Computed values

r2SCAN gives P at the Σ11 (332)[1-10] symmetric tilt grain boundary in fcc Cu (one solute atom per 1.20 nm²) (remark: only its sign was checked against measurements) a Rice-Wang change in the work of separation per solute atom (negative if embrittling) (solute at its most stable site on either fracture surface) of -0.85 eV and a change in the work of separation per area (solute at its most stable site on either fracture surface) of -0.11 J/m². r2SCAN gives C substituting for Si at the coincidence interface of tetragonal MoSi₂(110) with bcc Ta(110) (one solute atom per 1.06 nm², matched at 3:7 surface cells, rotated by 24.7°, Ta strained by 1.4% and -3.1%) (remark: this method missed its lab check; an idealized interface, with no sites tried inside the Ta; the conductor would break within itself first) a Rice-Wang change in the work of separation per solute atom (negative if embrittling) (solute on the Ta fracture surface) of -2.07 eV and a change in the work of separation per area (solute on the Ta fracture surface) of -0.31 J/m². r2SCAN gives Ge segregated to the coincidence interface between Ru(0001) and Si-terminated 3C-SiC(111) (one solute atom per 0.76 nm², matched at 4:3 surface cells, rotated by 30°, SiC strained by 1.4% and 1.4%) (remark: this method missed its lab check; an idealized interface, with no sites tried inside the SiC; includes a transfer of charge that parted faces wouldn't have) a Rice-Wang change in the work of separation per solute atom (negative if embrittling) (solute on the SiC fracture surface) of -0.75 eV and a change in the work of separation per area (solute on the SiC fracture surface) of -0.16 J/m². r2SCAN predicts that Cl substituting for Al at the coincidence interface of NiAl(110) with N-terminated wurtzite AlN(000-1) (one solute atom per 0.93 nm², matched at 8:11 surface cells, rotated by 12.4°, AlN strained by 3.7% and -2.7%) (remark: this method missed its lab check; an idealized interface, with no sites tried inside the AlN; the conductor would break within itself first) has a Rice-Wang change in the work of separation per solute atom (negative if embrittling) (solute on the NiAl fracture surface) of -2.68 eV and a change in the work of separation per area (solute on the NiAl fracture surface) of -0.46 J/m². r2SCAN predicts that W at the coincidence interface of Ir(111) with Ta-terminated WC-type TaN(0001) (one solute atom per 1.02 nm², matched at 16:13 surface cells, rotated by 13.9°, TaN strained by 2.7% and 2.7%) (remark: this method missed its lab check; an idealized interface, with no sites tried inside the TaN; the host has moments that may be an artifact; the conductor would break within itself first) has a Rice-Wang change in the work of separation per solute atom (negative if embrittling) (solute on the Ir fracture surface) of -0.39 eV and a change in the work of separation per area (solute on the Ir fracture surface) of -0.06 J/m². r2SCAN gives the Cu impurity at a coherent Rh(111)–Ru(0001) interface (one solute atom per 0.75 nm², matched at 1:1 surface cells, rotated by 0°, Ru strained by -0.6% and -0.6%) (remark: this method missed its lab check; an idealized interface, with no sites tried inside the Ru; the host has moments that may be an artifact; the conductor would break within itself first) a Rice-Wang change in the work of separation per solute atom (negative if embrittling) (solute on the Ru fracture surface) of 0.25 eV and a change in the work of separation per area (solute on the Ru fracture surface) of 0.05 J/m². PBEsol predicts that S at the Ag Σ11 (113) symmetric tilt GB with [1-10] tilt axis (fcc) (one solute atom per 0.70 nm²) (remark: only its sign in r2SCAN was checked against measurements) has a Rice-Wang change in the work of separation per solute atom (negative if embrittling) (solute left where the cleavage finds it) of -1.01 eV. PBEsol gives Re at the coincidence interface of Cu(111) with N-terminated WC-type TaN(0001) (one solute atom per 0.66 nm², matched at 4:3 surface cells, rotated by 30°, TaN strained by -0.6% and -0.6%) (remark: the same calculation in r2SCAN missed its lab check; an idealized interface, with no sites tried inside the TaN; the fracture surfaces are metastable) a Rice-Wang change in the work of separation per solute atom (negative if embrittling) (solute on the Cu fracture surface) of 1.12 eV. PBEsol gives Mg_Ti at the (113) twin boundary in C54 TiSi₂ (one solute atom per 0.72 nm², with a the shortest axis and c the longest) (remark: not checked against measurements; the fracture surfaces are metastable) a Rice-Wang change in the work of separation per solute atom (negative if embrittling) (solute at its most stable site on either fracture surface) of -1.52 eV. r2SCAN gives Ge segregant at the Ti-terminated Cu(111)/TiN(111) coincidence interface (one solute atom per 0.66 nm², matched at 4:3 surface cells, rotated by 30°, TiN strained by -2.4% and -2.4%) (remark: this method missed its lab check; an idealized interface, with no sites tried inside the TiN; the conductor would break within itself first) a Rice-Wang change in the work of separation per solute atom (negative if embrittling) (solute on the TiN fracture surface) of -0.27 eV and a change in the work of separation per area (solute on the TiN fracture surface) of -0.07 J/m². RPBE predicts that Cl at the (11-24)[1-100] symmetric tilt grain boundary in hcp Ru (one solute atom per 0.65 nm²) (remark: only its sign in r2SCAN was checked against measurements) has a Rice-Wang change in the work of separation per solute atom (negative if embrittling) (solute at its most stable site on either fracture surface) of -4.81 eV. RPBE gives substitutional Zn on the Cu sublattice at the Σ5 (310)/[001] STGB in θ-CuAl₂ (one solute atom per 0.91 nm²) (remark: not checked against measurements) a Rice-Wang change in the work of separation per solute atom (negative if embrittling) (solute at its most stable site on either fracture surface) of -0.60 eV. PBEsol predicts that the Ti→Co substitution at the coincident-site-lattice interface of C54 TiSi₂(001) and cubic 3C-SiC(111) (Si-terminated) (one solute atom per 0.59 nm², matched at 3:7 surface cells, rotated by 10.7°, SiC strained by 1.6% and 1%, with a the shortest axis and c the longest) (remark: the same calculation in r2SCAN missed its lab check; an idealized interface, with no sites tried inside the SiC) has a Rice-Wang change in the work of separation per solute atom (negative if embrittling) (solute on the TiSi2 fracture surface) of -0.10 eV. r2SCAN gives Cl substituting for Al at the coincidence interface of Al-terminated θ-CuAl2(001) with Ta-terminated WC-type TaN(0001) (one solute atom per 1.08 nm², matched at 3:15 surface cells, rotated by 15°, TaN strained by 0.1% and -3.7%) (remark: this method missed its lab check; an idealized interface, with no sites tried inside the TaN; the fracture surfaces are metastable; the host has moments that may be an artifact; the conductor would break within itself first) a Rice-Wang change in the work of separation per solute atom (negative if embrittling) (solute on the CuAl2 fracture surface) of -2.64 eV and a change in the work of separation per area (solute on the CuAl2 fracture surface) of -0.39 J/m². r2SCAN predicts that C interstitial at the (101) twin boundary in MnP-type NiSi (one solute atom per 1.01 nm²) (remark: not checked against measurements; the fracture surfaces are metastable; may depend strongly on the coverage) has a Rice-Wang change in the work of separation per solute atom (negative if embrittling) (solute at its most stable site on either fracture surface) of -1.12 eV, a change in the work of separation per area (solute at its most stable site on either fracture surface) of -0.18 J/m² and a free-surface segregation energy from an interstitial site in bulk NiSi (negative if bound) (solute at its most stable site on either fracture surface) of -2.57 eV. RPBE gives interfacial Ni in the Rh(111)/SiO₂(0001) coincidence interface (crystalline SiO₂, α-quartz structure, O-terminated) (one solute atom per 0.81 nm², matched at 13:4 surface cells, rotated by 13.9°, SiO2 strained by -1.5% and -1.5%) (remark: the same calculation in r2SCAN missed its lab check; an idealized interface, with no sites tried inside the SiO2; the fracture surfaces are metastable; the bare oxygen-rich face may have a lower form) a Rice-Wang change in the work of separation per solute atom (negative if embrittling) (solute on the Rh fracture surface) of 0.29 eV.